magnesium iron oxide Mg$_5$FeO$_6$ (space group C2/m, monoclinic) by r²SCAN+U → mean atoms-in-molecules (AIM) basin volume for Mg 4.5 Å³, mean atoms-in-molecules (AIM) basin volume for Fe 9.1 Å³, mean atoms-in-molecules (AIM) basin volume for O 13.7 Å³
intermetallic MgInGa$_6$ (space group P4/mmm, tetragonal) by DFT (r2SCAN) → abs(C$_Q$) for In 39.6 MHz, highest ν$_{NQR}$(In) 6.59 MHz
cesium molybdenum chloride CsMoCl$_6$ (space group R3m, rhombohedral) by r²SCAN+U+rVV10 shifted to the HSE06 gap → long-wavelength limit of the optical refractive index n$_∞$ 2.05, high-frequency dielectric constant 4.21, n(589 nm) 2.36, photon energy hν at the 1 per micron onset of direct absorption 1.50 eV, computed E$_{onset}$ − E$_g$ 0.12 eV, photon energy hν at the 10 per micron onset of direct absorption 1.52 eV
CsPr(CO$_3$)$_2$ (space group P$\bar{1}$, triclinic) by DFT (r2SCAN) → Pugh's ratio B/G 2.27, longitudinal acoustic velocity 4.09 km/s, S-wave velocity V$_S$ 2.15 km/s, mean sound speed 2.41 km/s, T$_{Debye}$ 290 K, lower limit of lattice thermal conductivity 0.76 W m-1 K-1
cobalt zirconium fluoride CoZrF$_6$ (space group R$\bar{3}$m, rhombohedral) by hybrid DFT (HSE06) → computed direct gap E$_g$^dir 5.12 eV
LiAsTe$_2$ (space group Cc, monoclinic) by r²SCAN+rVV10 → E$_{form}$ -0.42 eV atom⁻¹
C$_{24}$H$_{22}$CuN$_4$O$_4$ (space group P$\bar{1}$, triclinic) by hybrid DFT (HSE06) → computed direct gap E$_g$^dir 3.14 eV
La$_5$Sb$_4$Te (space group Immm, orthorhombic) by r²SCAN+rVV10 → real part of the dielectric constant at a wavelength of 633 nm 9.6, imaginary part of the dielectric function at 633 nm 9.0
potassium indium plutonium oxide K$_3$InPu$_2$O$_9$ (space group P$\bar{3}$m1, trigonal) by DFT (r2SCAN) → spontaneous magnetization 0.10 T
actinium platinum oxide Ac$_2$PtO$_4$ (space group Cmce, orthorhombic) by r²SCAN shifted to the HSE06 gap → long-wavelength limit of the optical refractive index n$_∞$ 2.47, high-frequency dielectric constant 6.09, n(589 nm) 3.28, birefringence in the long-wavelength limit 0.488, birefringence value (Δn) at λ = 589 nm 1.501, photon energy hν at the 1 per micron onset of direct absorption 2.17 eV
Zr2IrGe (space group P21/m) by DFT (r2SCAN) → germanium 4p occupation number per atom 3.2, germanium 4p band centre (filled states only, Fermi level at zero) -3.12 eV
potassium manganese oxide K$_2$Mn$_3$O$_7$ (space group P$\bar{1}$, triclinic) by r²SCAN+U → electron density-of-states effective mass 5.9 m0, effective DOS N$_c$ (T = 300 K) 3.6e+20 cm^-3, energy offset of the next same-spin conduction band 0.00 eV, absolute energy difference between the majority- and minority-spin conduction band edges 0.49 eV, hole effective mass 15 m0, density-of-states mass m$_d$* for holes 9.5 m0
yttrium chromium gold carbide Y$_2$CrAuC (space group P4/mmm, tetragonal) by DFT (r2SCAN) → magnetic moment at the Y site -0.03 Bohr magnetons, magnetic moment at the Cr site 2.33 Bohr magnetons, magnetic moment at the C site -0.22 Bohr magnetons
intermetallic Zr$_2$Zn (space group Cmcm, orthorhombic) by DFT (r2SCAN) → ħω_p 3.29 eV, root mean square (RMS) electron velocity on the Fermi surface 3.42 ×10⁵ m/s, ρλ 16.6 ×10⁻¹⁶ Ω m², ω$_p$,min 2.90 eV, largest principal plasma frequency 3.54 eV, figure of merit ρλ along the optimal transport axis 15.2 ×10⁻¹⁶ Ω m²
intermetallic Sc$_6$Pb$_5$ (space group Ibam, orthorhombic) by DFT (r2SCAN) → unscreened Drude plasma energy 1.68 eV, minimum unscreened ħω_p over polarizations 1.42 eV, energy of the lowest plasmon mode 13.50 eV, solar-weighted absorptance of an optically thick sample 47 %, light transmittance τ$_v$ of a 10 nm layer 24 %, spectral width of the hyperbolic regime 0.00 eV
intermetallic MgGa (space group P4/mmm, tetragonal) by DFT (r2SCAN) → mean atoms-in-molecules (AIM) basin volume for Mg 6.7 Å³, mean atoms-in-molecules (AIM) basin volume for Ga 30.1 Å³